Calculated properties

| formula | symmetry | method | reflectance (450 nm) [%] | reflectance (550 nm) [%] | reflectance (633 nm) [%] | reflectance (650 nm) [%] |
|---|---|---|---|---|---|---|
| orthorhombic Sc3Cu4Si4 | Immm, #71 | r2SCAN | 49 | 51 | 50 | 50 |
| Sr2RhGa | R3m | r²SCAN+rVV10 | 50 | 51 | 49 | 49 |
| Sc2MgGaC | P4/mmm | r2SCAN | 42 | 39 | 45 | 46 |
| hexagonal KPt5 | P6/mmm, #191 | r2SCAN | 62 | 63 | 66 | 66 |
| rhombohedral Ca2NiGe | R3m, #160 | r²SCAN+rVV10 | 46 | 47 | 53 | 54 |
| triclinic YPtAg | P-1, #2 | r2SCAN | 41 | 40 | 46 | 48 |
| tetragonal MgZrTi2 | P4mm, #99 | r2SCAN | 59 | 61 | 64 | 64 |
| tetragonal Ca2Cu4GaSn3 | P-4m2, #115 | r2SCAN | 41 | 57 | 67 | 68 |
| cubic Nb6WGa | Pm-3, #200 | r2SCAN | 62 | 61 | 64 | 65 |
| hexagonal UCo3B2 | P6/mmm, #191 | r2SCAN | 57 | 56 | 58 | 58 |
| hexagonal AgSn | P63/mmc, #194 | r2SCAN | 81 | 85 | 85 | 85 |
| orthorhombic ZrGeAs | Pnma, #62 | r2SCAN | 52 | 47 | 44 | 44 |
| monoclinic MgAu8In2 | C2/m, #12 | r2SCAN | 68 | 75 | 78 | 78 |
| ScZr2NiCu2Ga3 | Amm2 | r2SCAN | 51 | 50 | 51 | 51 |
| Sc2PtCu | P4/mmm | r2SCAN | 26 | 46 | 58 | 59 |
| orthorhombic La2SnBi | Cmcm, #63 | r²SCAN+rVV10 | 41 | 42 | 42 | 43 |
| orthorhombic Ca3Mg4Ga4 | Immm, #71 | r2SCAN | 64 | 65 | 59 | 57 |
| Sc6CuAl5 | Cmmm | r2SCAN | 51 | 57 | 58 | 59 |
| Cu3SF2 | Imm2 | r2SCAN | 18 | 27 | 34 | 36 |
| CaY4Se5 | I4/m | r2SCAN | 6 | 41 | 69 | 72 |
| hexagonal Sn5Bi | P6/mmm, #191 | r2SCAN | 88 | 84 | 80 | 82 |
| Sr3Pd2Ag3 | Cmcm | r2SCAN | 46 | 52 | 55 | 55 |
| tetragonal Bi | I4/mmm, #139 | r²SCAN+rVV10 | 77 | 80 | 80 | 80 |
| orthorhombic Sc2Ir3Si4 | Cmce, #64 | r2SCAN | 40 | 46 | 50 | 52 |
| monoclinic MgAg2Au2 | C2/m, #12 | r2SCAN | 60 | 79 | 86 | 87 |
| monoclinic Cu3Au8Al2 | C2/m, #12 | r2SCAN | 55 | 62 | 67 | 68 |
| monoclinic CuPdSe3 | P21/m, #11 | r2SCAN | 54 | 60 | 59 | 59 |
| tetragonal Pt4In | I4/m, #87 | r2SCAN | 60 | 66 | 66 | 66 |
| orthorhombic TiVP | Pnma, #62 | r2SCAN | 51 | 54 | 57 | 57 |
| hexagonal CaNi2Ge | P63/mmc, #194 | r2SCAN | 50 | 42 | 51 | 52 |
| orthorhombic SrAg2ZnAl | Imm2, #44 | r2SCAN | 70 | 77 | 74 | 74 |
| tetragonal Hf2NbIn | P4/mmm, #123 | r2SCAN | 51 | 45 | 48 | 47 |